compound; symmetry; case; method; remark; result; experimental value
Nb5W4Co; P4/mmm; -3% biaxial strain in the (100) plane; HSE06; "not the ground state; doubtful"; "density of states within about 0.2 eV of the Fermi level 0.538 states/eV per atom; energy relative to the unstrained cell 37.84 meV/atom; mean in-plane stress, positive in tension -12.58 GPa"; -
Li14Mn2O9; P-3; -; PBEsol+U; -; net moment 0.4 μB per atom; -
ScHfSb; P4/nmm; -; PBEsol; -; "elastic constant C33 182.7 GPa; elastic constant C44 36.20 GPa; Poisson's ratio (Hill average) 0.323; longitudinal speed of sound in a polycrystal 4.140 km/s; transverse speed of sound in a polycrystal 2.118 km/s; elastic Debye temperature 251.5 K"; -
Ga4SbAs3; Cm; +1.5% uniaxial strain along [001]; HSE06; -; calculated band gap 0.4 eV; GaAs0.75Sb0.25 (alloy, F-43m): band gap 1.08 eV (film, 300 K, photoemission)
Y2ScAlN4; Pmm2; -; HSE06; -; calculated band gap 1.3 eV; -
SnPtSe4; C2/m; -; r2SCAN+rVV10; -; bulk modulus 43 GPa; -
Rh7Zn; Fm-3m; -; r2SCAN+SOC; doubtful; density of states within about 0.2 eV of the Fermi level 1.113 states/eV per atom; -
CoNiW2P4; P-3m1; +1.5% shear strain between [0001] and [1-100]; r²SCAN; -; "mean distance to the nearest neighbour 2.305 Å; shortest distance from Co to its first shell of neighbours 2.242 Å; longest distance from Co to its first shell of neighbours 2.263 Å"; -
Rh2Al2Si; P-3m1; -; RPA@PBEsol; doubtful: it includes the strain energy of another functional's geometry; energy of formation -0.8 eV per atom; -
BiTiF6; R-3; +1.5% uniaxial strain along [0001]; r²SCAN; -; "density 4.998 g/cm³; mean distance to the nearest neighbour 2.014 Å; shortest distance from Bi to its first shell of neighbours 2.280 Å; longest distance from Bi to its first shell of neighbours 2.280 Å; mean transverse strain -0.970 %"; -
gadolinium zirconate; C2/m; -; SevenNet-0+D3(BJ) (machine-learned potential); without LO-TO splitting; top optical phonon 803 cm⁻¹; -
Ti2Co5NiAl4; I4/mmm; +0.5% uniaxial strain along [001]; HSE06; -; calculated band gap 0.0 eV; -
K2NiF4-type Ca2GeO4; I4/mmm; -0.75% biaxial strain in the (001) plane; LDA; -; "hole mass (harmonic mean over directions) 1.192 m_e; energy relative to the unstrained cell 1.365 meV/atom; mean in-plane stress, positive in tension -2.332 GPa"; -
Ta2NbW2Al4; C2/m; -; r²SCAN; -; volume 16 Å³ per atom; -
Cd4SnSiO8; P3m1; -; optPBE-vdW; -; energy of formation -1.6 eV per atom; -
MnIr3Al2; P-3m1; -; PBEsol+DMFT; -; "largest lasting moment of a d shell in the paramagnet 3.675 μB; largest instantaneous moment of a d shell 3.820 μB"; -
Hf2MnCdC; P4/mmm; -; LDA; doubtful: it includes the strain energy of another functional's geometry; energy of formation -0.3 eV per atom; -
CaCo2Ga2; I4/mmm; on the lattice of CaCo2Si2; r²SCAN; -; density of states within about 0.2 eV of the Fermi level 0.576 states/eV per atom; -
Hg3HfSe2Br6; P21/c; +1.12% shear strain between [100] and [010]; PBEsol; -; calculated band gap 2.1 eV; -
Co8Ni; I4/mmm; -; TM; doubtful: it includes the strain energy of another functional's geometry; energy of formation 0.0 eV per atom; -
Cs2Au2SeS5; C2; -; HSE06; -; volume 33 Å³ per atom; -
SmFeGe; P4/nmm; -; PET-OMat-S (machine-learned potential); -; volume 19 Å³ per atom; -
Ni2CuTi5; Imm2; -; r²SCAN; -; "density 6.121 g/cm³; mean distance to the nearest neighbour 2.630 Å; lattice constant a 3.723 Å; lattice constant b 3.927 Å; lattice constant c 15.60 Å; mean distance from the Ti site to its 12 nearest neighbours 2.737 Å"; -
Au2HgSiSeTe3; P1; -; PBEsol; doubtful: the gap is so narrow that the bands may be inverted; mean electron mass 0.29 electron masses; -
Pd3Al; I4/mmm; -; HSE06; -; "density of states within about 0.2 eV of the Fermi level 0.293 states/eV per atom; mean Fermi velocity 8.421 10⁵ m/s"; -
Y2RuCo3; R-3m; -; PET-OMat-S (machine-learned potential); -; volume 16 Å³ per atom; -
Cs2PbCl5Br; I4mm; -; r²SCAN; -; mean electron mass 0.48 electron masses; -
Rh4Ni3; Cm; at 7.5 GPa; r²SCAN; -; volume 12 Å³ per atom; -
Tl4Sb3PS4; Cm; -; BEEF-vdW; doubtful: it includes the strain energy of another functional's geometry; energy of formation -0.2 eV per atom; -
Cr3Au5; Cmmm; -; r²SCAN; not the ground state; net moment 1.6 μB per atom; -
ordered Sn1.5Si1.5N4; C2; -; GW (G₀W₀@r2SCAN); -; calculated smallest direct gap 2.950 eV; -
La4CoBi2; I4/mmm; -; SevenNet-l3i5 (machine-learned potential); -; "elastic constant C44 3.70 GPa; Poisson's ratio (Hill average) 0.413; longitudinal speed of sound in a polycrystal 2.943 km/s; transverse speed of sound in a polycrystal 1.134 km/s; elastic Debye temperature 118.6 K"; -